First-principles data

## clean (110) surface of molybdenum in comparison with amorphous SiO2 bearing 4.1 OH per square nanometer, initial uptake of Mo(CO)6 after the inhibitor benzenethiol (100 Pa; a full layer wherever it stays), gas-phase precursor at a pressure of 10 Pa
transition-state theory on rev-vdW-DF2//r2SCAN+rVV10 (no better than guessing on published processes) results
remark: this method missed its lab check on sticking probabilities; first steps on ideal surfaces, not a film's selectivity; one patch of a glass that a learned potential made; the slab has a lower form; this approach missed its lab check on selectivity; uptake on Mo(110) may be too high
base-10 logarithm of the uptake rate on Mo(110) relative to SiO2 at 150 °C: 2.5
base-10 logarithm of the uptake rate on Mo(110) relative to SiO2 at 250 °C: 1.4
base-10 logarithm of the uptake rate on Mo(110) relative to SiO2 at 350 °C: 0.7